We ran r2SCAN+rVV10 on a surface W atom (bonded to O and 10 W, and to O and Ru of the adsorbate; 1.2 Å below the adsorbate-free surface's top heavy atom) beside reacted RuO4 (split into O2Ru (on W) and 2 × O (on W)) on p(2×1)-O/W(110) (0.5 ML, threefold hollow) (surface concentration Γ = 0.88 nm⁻²) (remark: other products may be lower) and found that its d(W–O) is 2.08 Å, its lower end of the W–W bond-length range is 2.61 Å, its max. W-W bond distance is 3.57 Å, its bond length between surface W and adsorbate O is 2.08 Å and its bond length between surface W and adsorbate Ru is 2.36 Å.